Calculations on a (10-11) slab of rhombohedral AlP3 [R-3m, no. 166] (t_film = 10.2 Å) with r2SCAN+rVV10 yield an electron affinity of 3.86 eV.

With DFT (r2SCAN), we obtain for tetragonal FeCsF4 [P4/nmm, no. 129] (remark: not the ground state) a lattice constant a of 7.815 Å and a lattice constant c of 6.490 Å. Measurements on FeCsF4 (P4/nmm) find a = 7.794, c = 6.553 Å (β, tetragonal, 298 K, X-ray diffraction).

With DFT-PBEsol, we obtain for neutral antisite titanium on the yttrium sublattice in tetragonal TiYMg6 [P4/mmm, no. 123] (calculated in a cell of 32 atoms) a density of states within about 0.4 eV of the Fermi level of 0.842 states/eV per atom, a spin polarisation near the Fermi level of 1.41 %, a net spin moment of the cell of 7.856 μB and a largest spin moment on one atom of 1.205 μB.

With GAM, we obtain for a sulfur-for-oxygen substitution (next to 2 Fe) in trigonal Fe2ZrBa3O9 [P-3m1, no. 164] (S doping level: 11.1%) (remark: doubtful: the moment doesn't fit the electron count, so bands are partly filled on this k-mesh) a net spin moment of the cell of 8.24 μB and a largest spin moment on one atom of 3.442 μB.

Calculations on a (010) slab of orthorhombic HgCuSI [Pna2_1, no. 33] (t_film = 12.5 Å) with DFT (r2SCAN) yield a mean distance to the nearest neighbour of 2.377 Å, a distance between the film's outermost nuclei of 11.04 Å and a shortest distance between two atoms of 2.193 Å.

Calculations on tetragonal GaPt12Mn3 [P4/mmm, no. 123] with DFT-PBEsol yield an energy of formation of -0.35 eV/atom.

Calculations on SrLaRh2N2 [P-4m2] with HISS yield a density of states within about 0.4 eV of the Fermi level of 0.280 states/eV per atom.

With hybrid DFT (HSE06), we obtain for a phosphorus-for-sulfur substitution in monoclinic AlCuSSe [Cc, no. 9] (1 out of 10) (remark: doubtful: it includes the strain energy of another functional's geometry) a substitution energy of 2.32 eV.

With PET-OMat-S (machine-learned potential), we obtain for Cu substituting for Ni in Pt3Ni [Pmmm] (1 in 8) a substitution energy of -0.11 eV.

With PET-OMAD-S (machine-learned potential), we obtain for PtAg [P-3m1] a volume of 15.7 Å³/atom.

Calculations on triclinic K4As3PH4 [P1, no. 1] with hybrid DFT (HSE06) yield a calculated band gap of 2.35 eV.

Calculations on a (11-20) slab of trigonal Hf2CN4 [P-3m1, no. 164] (t_film = 3.5 Å) with DFT-PBEsol yield an ionization energy of 4.87 eV.